Q: What does LAK on r²SCAN geometries give for the F-43m phase of GaP with Cd-for-Ga substitution at 6.25% of the Ga positions (doping level 1.5×10²¹ cm⁻³) (periodic charge-neutral doping, pristine r2SCAN lattice constants, SOC not included) (remark: not checked against measurements)?
A: The E_VBM − EF of the pure host at equal hole concentration with a homogeneous compensating background charge is 0.321 eV.

Q: What does r²SCAN ΔSCF on r²SCAN+rVV10 geometries give for a C atom (in a molecule with no bond to the surface; bonded to 3 H and N; one of 4 alike) of intact adsorbed Hf(NEtMe)4 on amorphous SiO2 with 4.1 Si-CH3 groups/nm² (adsorbed at a surface density of 0.69 × 10¹⁴ per cm²) (remark: not checked against measurements; one small patch, and a learned potential made the glass)?
A: The carbon 1s core-electron binding-energy shift relative to C bonded to 3 H and N in gaseous Hf(NEtMe)4, averaged over 4 such atoms is -0.69 eV, the ground-state (initial-state) contribution to the C 1s binding-energy shift relative to C bonded to 3 H and N in gaseous Hf(NEtMe)4, averaged over 4 such atoms is -0.27 eV and the final-state part of the C 1s binding-energy shift vs. the mean of 4 C atoms bonded to 3 H and N in gas-phase Hf(NEtMe)4 is -0.42 eV.

Task: estimate the r²SCAN ΔSCF on r²SCAN+rVV10 geometries result for a Cl atom (bonded to Si, and to Zr of the surface; one of 2 alike) of intact adsorbed SiHCl3 on (-111)-oriented monoclinic ZrO2 after surface hydroxylation (4.5 × 10¹⁴ OH/cm² in bridging sites) (adsorbed at a surface density of 0.75 × 10¹⁴ per cm²) (remark: not checked against measurements; at best metastable, as a reacted form is lower; a bond of the surface opens).
Answer: Cl 2p3/2 core-electron binding energy shift (ΔCEBE) relative to Cl bound to Si in an isolated SiHCl3 molecule -3.35 eV, Cl 2p3/2 BE shift, initial-state part (reference: Cl bonded to Si in gas-phase SiHCl3) -1.64 eV and final-state contribution to the Cl 2p3/2 core-level shift relative to Cl bonded to Si in gas-phase SiHCl3 -1.71 eV

Q: What does r2SCAN give for a Ga atom (bonded to 4 O; 3.22 Å from the defect) at an O vacancy holding one H (charge -1; as H on metal; the missing O was bonded to 1 In and 2 Ga; nearest metals Ga at 1.9 Å, Ga at 1.9 Å, Zn at 3.0 Å, Ga at 3.1 Å and Ga at 3.2 Å) in non-crystalline In–Ga–Zn oxide with [In]:[Ga]:[Zn] = 1:2:1 (remark: not checked against measurements; a learned potential made the glass; it may ionize in a larger cell; metals trap two of the electrons, and in HSE06 such forms are almost never as stable as charge +1; includes a lasting rearrangement of the glass; without the cell's charged background, about 0.2 eV higher per unit of positive charge; with the core hole its sign may differ)?
A: The initial-state Ga 1s core-level shift (CLS) from the mean Ga binding energy in the defect-free film is 0.56 eV and the initial-state Ga 1s core-level binding energy shift relative to the same atom in the defect-free structure is -0.05 eV.

Q: What does ωB97M-V/SMD//B3LYP-D4 give for the aqueous cleavage of the B-O bond of B(OH)2-OSi(OH)3 (a cluster model of borosilicate glass) by OH⁻ (2 further explicit waters, etchant at 1 mol/L, associative path) (remark: this method missed its lab check)?
A: The effective activation Gibbs energy at 25 °C (maximum rise above the lowest preceding minimum, reactants included) is 48.8 kJ/mol and the common logarithm of the transition-state theory (TST) rate per bond per second in 1 molar etchant at 25 °C is 4.2.

Task: estimate the HSE06 result for Al on Zn's site near the interface of amorphous Al2O3 on ZnO(11-20) (located in ZnO, interface 1 at a distance of 2.3 Å) (remark: one site in one model; shallow levels aren't counted).
Answer: stable charge state across the ZnO band gap 1 e

Task: estimate the HSE06 result for silver incorporated on the magnesium sublattice (Ag_Mg) in ordered Mg0.75Cd0.25Te (P-43m) (ordered alloy) (remark: spin-orbit coupling matters here, and is left out; less sure for a partly filled d or f shell; the host's gap may be too narrow).
Answer: charge-state transition level (+/0) referenced to the VBM 0.13 eV, charge-state transition level (+/0) under the CBM 2.62 eV, charge-state transition level (0/−) referenced to the VBM 0.55 eV and charge-state transition level (0/−) under the CBM 2.20 eV

Q: What does LAK on r²SCAN geometries give for an O atom (bonded to 3 Ga; 2.90 Å from the defect) at an O vacancy holding one H (charge -1; as H on metal; the missing O was bonded to 2 Ga and 1 Zn; nearest metals Zn at 1.6 Å, Ga at 1.7 Å, Ga at 1.9 Å, Ga at 3.2 Å and Ga at 3.2 Å) in amorphous In-Ga-Zn oxide (In:Ga:Zn = 1:4:1) (remark: such values missed their lab check; a learned potential made the glass; metals trap two of the electrons, and in HSE06 such forms are almost never as stable as charge +1)?
A: The ¹⁷O quadrupolar coupling constant C_Q is 3.87 MHz.

Task: estimate the r2SCAN result for a Si dangling bond (backed by two Si and one O) with added H near the interface of Hf0.5Zr0.5O2/SiO2 on Si(001) (0.5 Å into the Si from interface 4, the lower (001) face of Si against SiO2) (remark: one site in one model; shallow levels aren't counted; a lower structure may be missing).
Answer: stable charge state throughout the Si band gap 0.00 e

Q: What does HISS give for a vacancy of Ti in tetragonal SrTiO3 (I4/mcm) (net spin 1 μB at charge -3 and 0 μB at charge -4) (remark: one charge is never the lowest (negative U); depends on the cell's size; may include a distortion of the host itself)?
A: The mass-weighted lattice relaxation ΔQ between the -3 and -4 charge states is 3.57 amu^½ Å and the peak atomic displacement for the -3/-4 charge-state pair is 0.27 Å.

Task: estimate the HSE06 ΔSCF on r²SCAN+rVV10 geometries result for a surface Ga atom (bonded to 4 O; 4.7 Å below the adsorbate-free surface's top heavy atom) beside the adsorbed product of the step O-H* + O-AlCl2* → (O)2AlCl* + HCl (earlier: AlCl3 monomer binds at O-H and loses Cl as HCl) on a-InGaZnO4 with OH coverage of 6.9 nm⁻² (adsorbed at a surface density of 0.86 × 10¹⁴ per cm²) (remark: its lab check passed, but had no case like this; one small patch, and a learned potential made the glass; the surface is metastable, as it has a lower form; the product may have lower forms).
Answer: binding energy offset of the gallium 2p3/2 photoemission peak from the substrate's own peak -0.20 eV

Task: estimate the r²SCAN on r²SCAN+rVV10 geometries result for a surface Hf atom (bonded to 5 O, and to O of the adsorbate; 0.9 Å below the adsorbate-free surface's top heavy atom) beside intact adsorbed hexafluoroacetylacetone (enol) on bare monoclinic HfO2(001) (coverage 0.95 per nm²) (remark: the surface is metastable, as it has a lower form; at best metastable, as a reacted form is lower; a bond of the surface opens).
Answer: initial-state Bader charge of Hf (no core hole) 2.65 e and Bader charge on Hf in the core-hole state, including the charge of the hole 2.78 e

Task: estimate the r²SCAN + T-matrix result for a phosphorus interstitial defect (P_i) in 3C-SiC (F-43m) (net charge +5 e) (remark: not checked against measurements; the defect's scattering is probably a little low; a charged defect's resonance can depend on the cell's size).
Answer: lowest resonance frequency of phonon scattering from scattering phase shifts, sharp and broad resonances alike 7.7 THz

Q: What does HSE06 give for Ge on Al's site next to Ti on Al's site in wurtzite AlN (P63mc) (charge +1, spin 1/2, about Cs symmetry, nucleus: Al with 4 N at 1.87 to 1.90 Å, 2.97 Å from the atom with the most spin, mean of 2 alike) (remark: the isotropic part lacks core polarization)?
A: The smallest-magnitude principal value of the ²⁷Al hyperfine tensor is 3.69 MHz, the principal ²⁷Al hyperfine coupling of second-largest magnitude is 4.04 MHz and the largest-magnitude principal value of the ²⁷Al hyperfine tensor is 5.92 MHz.

Q: What does PBEsol on HSE06 geometries give for the calcium-fluorine pair (Ca_Y–F_O) in cubic Y2O3 (charge -1, spin 1/2, on the Y site with 6 O at a mean 2.28 Å, about C1 symmetry, nucleus: F with 1 Ca at 2.30 Å and 3 Y at 2.34 to 2.42 Å, part of the defect, 2.34 Å from the atom with the most spin)?
A: The N↑ − N↓ in the atom's Voronoi cell is 0.082 electrons.

Q: What does harmonic transition-state theory on RPBE//rev-vdW-DF2 give for the reaction Ru(C2H5)Cp(CO)2* → Ru(cyclo[CCHCHCHCH])(C2H5)(CO)2* + H* on Ru(10-15) precovered with 8.9 O per nm² (surface cell area 1.69 nm²) (remark: the layer rearranges into a higher form than its reference, and a lower one may exist; the layer has a lower arrangement that the search missed; the search may have missed a lower arrangement of the layer; may be too fast, as any rise to the separated fragments isn't counted)?
A: The lg(k_fwd/s⁻¹) at 200 °C is 5.1, the lg(k_fwd/s⁻¹) at 300 °C is 6.6 and the lg(k_fwd/s⁻¹) at 400 °C is 7.6.

Task: estimate the harmonic transition-state theory on optB88-vdW//rev-vdW-DF2 result for the reaction Co(acac)2* → Co(acac)* + acac* on Co/Si-terminated CoSi2(110) (acac: acetylacetonate) (remark: the same calculation in rev-vdW-DF2 missed its lab check on barriers).
Answer: lg(k_fwd/s⁻¹) at 200 °C 4.0, lg(k_fwd/s⁻¹) at 300 °C 5.6, lg(k_fwd/s⁻¹) at 400 °C 6.8, lg(k_rev/s⁻¹) at 300 °C, site-normalised, unit coverages -6.1 and log10 of the reactive sticking probability at 300 °C 0.0

Q: What does RPBE//rev-vdW-DF2 give for CHC(CF3)(O)O(a) → CF3C(O)O(a) + CH(a) on the iridium (100) surface (remark: not checked against measurements)?
A: The reaction energy at infinite separation of the adsorbed species is -1.54 eV.

Q: What does RPBE//r²SCAN+rVV10 give for the reaction O-H* + CoCp(CO)2 → O-Co(CO)2* + CpH (first ligand exchange) on (0001)-oriented α-Al2O3 with a hydroxylated surface, 15.3 bridge-bonded OH per nm² (1.37 nm² surface cell) (remark: r2SCAN+rVV10 missed its lab check on barriers; includes a rearrangement after desorption)?
A: The overall energy barrier including desorption (largest rise from any state to a later one) is 3.20 eV.

Q: What does r²SCAN+rVV10 on r²SCAN geometries give for decohesion at a (001) layer of scandium atoms substituting for molybdenum in MoSi2 (I4/mmm) (C11b-type structure, Sc coverage 2.44 nm⁻² (1 per 4 in-plane primitive cells), neutral supercell, cut across a 1.33 Å interplanar gap, both faces Si-terminated) (remark: not checked against measurements)?
A: The change in unrelaxed cleavage energy per Sc atom with respect to the pristine crystal is -1.20 eV, the rigid-block cohesive strength estimated at the separation of maximum traction in r2SCAN is 33.4 GPa and the relative change in maximum cleavage stress with respect to the pristine crystal, estimated at the separation where the r²SCAN traction peaks is -8.0 %.

Q: What does DD-PBE0 on HSE06 geometries give for the iron-indium pair (Fe_Ga–In_Ga) in wurtzite GaN (charge 0, spin 5/2, about Cs symmetry, nucleus: Ga with 4 N at 1.94 to 1.95 Å, 3.24 Å from the atom with the most spin, mean of 2 alike)?
A: The CQ(⁶⁹Ga) is -3.86 MHz and the N↑ − N↓ in the atom's Voronoi cell is 0.010 electrons.

Task: estimate the PBEsol on r²SCAN+rVV10 geometries result for Zr substituting for Zn at the 180° domain wall on (21-30) in wurtzite ZnO (array of kinks spaced 2.5 cells apart on an IDB*, wall moves as the kinks move, defect of charge +2, wall area 89 Å²/defect) (remark: not checked against measurements; uncorrected for its images' field, which can attract the wall).
Answer: domain-wall binding energy of the defect (positive = bound) 0.259 eV and magnitude of the defect energy difference between the two domains 0.001 eV

Q: What does harmonic transition-state theory on optB88-vdW//rev-vdW-DF2 give for the reaction PtO(Cp)* → PtO* + (Cp)* on Pt(111) (remark: the same calculation in rev-vdW-DF2 missed its lab check on barriers)?
A: The lg(k_rev/s⁻¹) at 300 °C, site-normalised, unit coverages is 4.2.

Q: What does r²SCAN with HSE06 band edges give for a cobalt interstitial defect (Co_i) in ordered ZnSe0.25S0.75 (P-43m) (ordered alloy) (remark: a lower state may be missing)?
A: The ZPL of the conduction-band-to-defect transition (initial charge state +2) is 2.41 eV, the Franck–Condon shift for electron capture at charge +2 is 0.63 eV and the photoluminescence linewidth at 300 K for recombination of a conduction-band electron with the defect in charge state +2 is 0.44 eV.

Task: estimate the HSE06-D3(BJ)//r²SCAN+rVV10 with a CCSD(T) cluster correction result for the etch step (*Si)SiH2F + H(g) → *Si• + SiH3F(g) (H• breaking the last Si-Si back bond) on Si(111), with one H on each top Si atom (1.15 nm² cell) (remark: not checked against measurements).
Answer: energy of adsorption before reaction (negative = favourable) 0.00 eV, energy of reaction for infinitely separated reactants and products -1.01 eV, energy of the adsorbed products relative to the separated reactants -1.24 eV and energy required to desorb the volatile reaction product 0.22 eV

Q: What does DD-RSH-CAM give for vanadium incorporated on the antimony sublattice in orthorhombic Sb2Se3 (Pnma) (Wyckoff 4c, CN = 5 (Se), d_avg = 2.84 Å)?
A: The minimum V–Se interatomic distance in charge state 0 is 2.42 Å, the displacement of V from the lattice site in charge state 0 is 0.44 Å, the minimum V–Se interatomic distance in charge state -1 is 2.60 Å and the displacement of V from the lattice site in charge state -1 is 0.23 Å.

Q: What does r2SCAN give for an O atom (bonded to 2 Ga and 1 Zn; 3.70 Å from the defect) at an O vacancy holding two H (charge +2; as one H on metal and a hydroxyl; the missing O was bonded to 3 Ga; nearest metals Ga at 1.6 Å, Ga at 2.6 Å, Ga at 3.0 Å, Ga at 3.3 Å and Ga at 3.3 Å) in amorphous Ga-Zn-O with Ga:Zn = 5:1 (remark: not checked against measurements; a learned potential made the glass; without the cell's charged background, about 0.2 eV higher per unit of positive charge; with the core hole its sign may differ)?
A: The initial-state O 1s core-level shift (CLS) from the mean O binding energy in the defect-free film is 0.47 eV and the initial-state O 1s core-level binding energy shift relative to the same atom in the defect-free structure is 0.20 eV.

Q: What does PBEsol give for decohesion between adjacent (001) planes in FePt (P4/mmm) (L1_0 structure, cleaved between layers 1.86 Å apart into Fe- and Pt-terminated surfaces)?
A: The unrelaxed E_sep (opening δ = 0.15 Å) is 0.142 J/m², the unrelaxed E_sep (opening δ = 0.3 Å) is 0.490 J/m², the unrelaxed E_sep (opening δ = 0.45 Å) is 0.958 J/m², the unrelaxed E_sep (opening δ = 0.6 Å) is 1.477 J/m², the unrelaxed E_sep (opening δ = 0.8 Å) is 2.171 J/m² and the unrelaxed E_sep (opening δ = 1.05 Å) is 2.954 J/m².

Task: estimate the r²SCAN ΔSCF on r²SCAN+rVV10 geometries result for a surface W atom (bonded to 10 W, and to Cl of the adsorbate; level with the adsorbate-free surface's top heavy atom; one of 3 alike) beside the adsorbed product of the step SiCl4 → SiCl3* + Cl* on uncovered (110) face of tungsten (adsorbed at a surface density of 0.88 × 10¹⁴ per cm²) (remark: its lab check passed, but had no case like this; the product may have lower forms).
Answer: W 4f7/2 binding energy (referenced to the Fermi level, calibrated to one measured line) 31.25 eV, binding energy offset of the tungsten 4f7/2 photoemission peak from the substrate's own peak -0.14 eV, initial-state contribution to the substrate-referenced tungsten 4f7/2 binding-energy shift 0.05 eV and W 4f7/2 final-state shift vs. the substrate line -0.19 eV

Q: What does HSE06 on r²SCAN geometries give for the nearest metal to an H on metal at an O vacancy holding one H (charge +1) in non-crystalline In–Ga–Zn oxide with [In]:[Ga]:[Zn] = 5:1:3 (remark: such values missed their lab check; a learned potential made the glass; some sites include a lasting rearrangement of the glass)?
A: The absolute ⁶⁷Zn C_Q (mean of 6 sites where that metal is Zn) is 21.0 MHz, the minimum magnitude of the ⁶⁷Zn quadrupolar coupling constant C_Q over 6 sites where that atom is Zn is 12.5 MHz, the largest absolute ⁶⁷Zn quadrupole coupling constant C_Q among 6 sites occupied by Zn is 39.0 MHz and the 1σ scatter of absolute ⁶⁷Zn C_Q values over 6 sites occupied by Zn is 9.7 MHz.

Task: estimate the rev-vdW-DF2 result for SiBr3I* on Si-terminated Mo5Si3(110) (remark: this method missed its lab check).
Answer: E_ads (negative if bound) -0.79 eV and formation energy with HBr(g), SiH4(g), HI(g) and H2(g) as reference species -3.69 eV

Task: estimate the HISS result for Ta on Cd's site in zinc-blende CdTe (F-43m) (net spin 0 μB at charge +3 and 1 μB at charge +2).
Answer: mass-weighted lattice relaxation ΔQ between the +3 and +2 charge states 3.92 amu^½ Å and peak atomic displacement for the +3/+2 charge-state pair 0.10 Å